First-principles data

PtNiTe2 (R3m), +2.25% biaxial strain in the (0001) plane, other dimensions held; LDA; DOS near EF (about ±0.2 eV): 0.565 states/eV per atom; average electron speed at the Fermi level: 6.123 10⁵ m/s; strain energy per atom: 13.88 meV per atom; mean in-plane stress σ∥ (positive = tensile): 4.619 GPa